Calculated properties

strontium tantalum oxide (SrTa2O6) (P-31m, No. 162), (11-20) slab, 10.6 Å film
functional: GGA-PBEsol
conduction band minimum below the vacuum level: 3.5 eV

niobium telluride (Nb2Te3) (P21/m, No. 11), (010) slab, 5.4 Å film
functional: HSE06
remark: doubtful: this k-mesh is coarse for a metal
conduction band minimum below the vacuum level: 4.3 eV

AsBaCaCdP (Cmc21, No. 36), (010) slab, 8.6 Å film
functional: vdW-DF
conduction band minimum below the vacuum level: 1.2 eV

Sb2Sc2Se3Te3 (Cm, No. 8), free-standing 2D crystal, 2 layers
functional: r2SCAN+D3(BJ)
remark: doubtful
conduction band minimum below the vacuum level: 4.0 eV

C2Sc4SeSn (P-6m2, No. 187), (11-20) slab, 5.1 Å film
functional: HSE06
conduction band minimum below the vacuum level: 3.2 eV

intermetallic Na3Bi (P-3c1, No. 165), (0001) slab, 14.4 Å film
functional: r2SCAN+D4
conduction band minimum below the vacuum level: 2.4 eV

Hg2Se3Te2Zn3 (Cm, No. 8), (010) slab, 8.5 Å film
functional: r2SCAN+D3(BJ)-ATM
conduction band minimum below the vacuum level: 4.1 eV

lanthanum vanadium oxide (LaVO3), thin (100)-oriented layer, about 8 Å thick, with S for the outermost O
functional: r²SCAN
conduction band minimum below the vacuum level: 5.3 eV

WMoS4 (Pc), sheet, 1 layer
functional: HSEsol
conduction band minimum below the vacuum level: 3.9 eV

AuBiTe, (001) film, about 10 Å thick (on the ordered crystal's own axes), with In for the outermost Bi
functional: r²SCAN
conduction band minimum below the vacuum level: 4.6 eV

AlClO (Pca21, No. 29), free-standing 2D crystal, 1 layer
functional: HSE06+D3
conduction band minimum below the vacuum level: 3.2 eV

lanthanum yttrium phosphide (LaY4P5) (Immm, No. 71), (100) slab, 8.0 Å film
functional: r²SCAN
conduction band minimum below the vacuum level: 3.6 eV